Simulation summary

Task: estimate the HSE06 result for a neutral Ag-on-Au antisite (site 3 of 4) in Au9Ag2Sn (P4/mmm) (24-atom cell, from the pure elements) (remark: doubtful: it includes the strain energy of another functional's geometry).
Answer: ΔE<sub>f</sub> -0.08 eV

Q: What does PBEsol give for neutral interstitial hydrogen in trigonal CsVS<sub>2</sub>O<sub>8</sub> (P-3) (36-site supercell, all Δμ = 0 relative to the elemental phases)?
A: The ΔE<sub>f</sub> is 0.61 eV.